{"compound": "reduced-density amorphous InGaZnO₄ (ρ = 4.75 g cm⁻³)", "system": "O atom (bonded to 2 In and 2 Zn; 3.98 Å from the defect) at interstitial H (charge -1; as H on metal; nearest metals In at 1.9 Å, In at 2.1 Å, In at 2.8 Å, In at 2.8 Å and Zn at 2.9 Å)", "method": "r²SCAN", "remark": "such values missed their lab check; a learned potential made the glass; the structure isn't a minimum in HSE06; usually not the lowest form at this charge", "¹⁷O quadrupole coupling constant (C_Q) [MHz]": 2.81, "η (EFG)": 0.41}